Simulation summary

Formula, Symmetry, observed, Method, ΔE_f [eV per atom]
ZrLi₂F₆, C2/c, -, r2SCAN meta-GGA, -3.7
Sr7Ag3, P63mc, -, r2SCAN meta-GGA, -0.2
PdLiNa, Pnma, -, r2SCAN meta-GGA, -0.1
Cd₃Pt₂Th₄, Cmmm, -, DFT (PBEsol), -0.5
MgK₂GeSe₄, I4̄2m, -, r2SCAN+rVV10, -1.1
lanarkite-type Pb₂O₅Se, -, -, HSE06 hybrid DFT, -1.0
NiSi₃, R3m, -, DFT (PBEsol), -0.2
Ti₂Ge₂AsTe, P4mm, -, r2SCAN meta-GGA, -0.6
AsI₆P, P3, -, r2SCAN+rVV10, -0.1
Y₂O₂Te, I4/mmm, -, r2SCAN meta-GGA, -3.3
Ag₃NaO₂, Ibam, -, HSE06 hybrid DFT, -0.4
CuNiBa₂, P6₃/mmc, -, r2SCAN meta-GGA, 0.0
TaNSe, Pmmn, -, r2SCAN meta-GGA, -1.1
RbBaZrNbO6, F-43m, -, r2SCAN meta-GGA, -3.2
Na2BaUOS4, P4/m, -, r2SCAN meta-GGA, -1.9
Na₂H₂O, P2₁/m, -, r2SCAN+rVV10, -1.0
CuNaRbI₃, Cmcm, -, r2SCAN+rVV10, -1.1
FeRbSeS, Immm, -, r2SCAN+rVV10, -1.0
Ni₅Sr₂Si₃, R3̄m, -, r2SCAN+rVV10, -0.5
cubic PdK₂Br₆, -, -, HSE06+D3, -1.1
Bi₂SiTe₄, R3̄m, -, r2SCAN+rVV10, -0.1
NbCuF₆, R3̄, -, r2SCAN+D4, -2.8
AgBaAsSe₆, R3, -, r2SCAN+rVV10, -0.5
NaCl-type InAs, -, InAs (F-43m): formation enthalpy -58.6 kJ/mol (298 K), r2SCAN meta-GGA, -0.1